Computed values

Compound; System; Theory; Remark; Result
partially F-terminated AlN(0001) (three F to every four top Al atoms); "surface Al atom (bonded to F and 3 N; 1.7 Å below the adsorbate-free surface's top heavy atom) beside intact adsorbed HBr, coverage 1.00 per nm²"; HSE06 ΔSCF on r2SCAN+rVV10 geometries; "its lab check passed, but had no case like this; the slab has an unscreened polarization field; the slab's own field lowers the top's lines by roughly 0.55 eV against the substrate's; its calibration, in a metal, may not carry over; at best metastable, as a reacted form is lower; a bond of the surface opens"; Al 2p3/2 BE (vs. E_vac of the adsorbate-free surface, one-point calibration to experiment) 79.74 eV
clean a-Al2O3 slab; "surface Al atom (bonded to 4 O, and to Cl of the adsorbate; 1.0 Å below the adsorbate-free surface's top heavy atom) beside intact adsorbed ZrCl4, coverage 0.90 per nm²"; HSE06 ΔSCF on r2SCAN+rVV10 geometries; "its lab check passed, but had no case like this; one small patch, and a learned potential made the glass; its calibration, in a metal, may not carry over; at best metastable, as a reacted form is lower"; Al 2p3/2 BE (vs. E_vac of the adsorbate-free surface, one-point calibration to experiment) 80.52 eV
bare Al(111); "surface Al atom (bonded to 9 Al, and to Ti of the adsorbate; 0.1 Å below the adsorbate-free surface's top heavy atom; one of 2 alike) beside the adsorbed product of the step TiCl4 → TiCl3* + Cl*, coverage 0.91 per nm²"; r2SCAN ΔSCF on r2SCAN+rVV10 geometries; "its lab check passed, but had no case like this; the product may have lower forms"; "Al 2p3/2 core-level binding energy (CLBE, Fermi-level reference, aligned to one measured peak) 72.36 eV; XPS chemical shift of Al 2p3/2 from the substrate component -0.29 eV; initial-state component of the Al 2p3/2 binding energy shift with respect to the substrate line -0.34 eV; relaxation contribution to the Al 2p3/2 chemical shift with respect to the substrate peak 0.05 eV"